[DFT-r2SCAN] Mg3CdZn2Se6 [P3m1], on the lattice of Mg3CdZn2S6: mh* (harmonic average over directions) = 0.509 m_0
[DFT-PBE] HgGa2S4 [P-42m] (remark: doubtful): mh* (harmonic average over directions) = 0.903 m_0
[DFT-r2SCAN] RbOH [Cmcm], ε_biax = +2% in the (001) plane: mh* (harmonic average over directions) = 2.065 m_0, E_strain = 1.108 meV atom⁻¹, mean in-plane stress σ∥ (positive = tensile) = 0.685 GPa
[DFT-PBE] GeSi3 [Pmn2_1]: mh* (harmonic average over directions) = 0.229 m_0
[WC] Sc3Ga2N5 [C2/m], -2.25% biaxial strain in the (001) plane: mh* (harmonic average over directions) = 0.469 m_0
[DFT-PBE] TiZr2HfO8 [Cm], at 4 GPa (remark: doubtful): mh* (harmonic average over directions) = 3.106 m_0
[DFT-PBE] Al4GeSiS10 [Pmn2_1], ε_biax = -0.8% in the (001) plane: mh* (harmonic average over directions) = 1.806 m_0, E_strain = 1.145 meV atom⁻¹, mean in-plane stress σ∥ (positive = tensile) = -0.834 GPa
[SCAN] BaPbZr2O6 [Amm2]: mh* (harmonic average over directions) = 1.442 m_0
[DFT (LDA)] InGa4P4As [R3m]: mh* (harmonic average over directions) = 0.189 m_0
[DFT-PBEsol] B1 CsF, at 1 GPa: mh* (harmonic average over directions) = 1.702 m_0
[DFT-r2SCAN] Al2CS [R3m]: mh* (harmonic average over directions) = 0.477 m_0
[GLLB-SC] GeSnS2Se2, freestanding sheet, uniaxial strain of -1.2% parallel to the shortest primitive vector: mh* (harmonic average over directions) = 0.445 m_0
[PBE+D3(BJ)] ScCaNH2 [P-6m2] (remark: doubtful): mh* (harmonic average over directions) = 1.864 m_0
[GFN1-xTB (tight binding)] Cu2ClBr [P3m1], ε_biax = +0.8% in the (0001) plane: mh* (harmonic average over directions) = 3.565 m_0, E_strain = 0.644 meV atom⁻¹, mean in-plane stress σ∥ (positive = tensile) = 0.572 GPa
[DFT-r2SCAN] LiKH2S2 [P-4m2], at 16 GPa: mh* (harmonic average over directions) = 0.888 m_0
[revPBE+D3(BJ)] AlInS3 [Cm], -2% [010] uniaxial strain (remark: doubtful): mh* (harmonic average over directions) = 0.596 m_0